SrAg2GeS3Se in No. 4
functional: optB88-vdW
remark: doubtful: it includes the strain energy of another functional's geometry
formation energy: -0.9 eV per atom

Hf3TiP4 in No. 13
functional: r²SCAN
formation energy: -1.3 eV per atom

AsTe in No. 63
functional: r2SCAN+rVV10
remark: doubtful: two programs disagree under rev-vdW-DF2
formation energy: 0.2 eV per atom

Ba3N in No. 67
functional: MACE-MPA-0 (machine-learned potential)
remark: doubtful: it relaxed to a cell whose proportions differ from the given one's by over 8%
formation energy: -0.2 eV per atom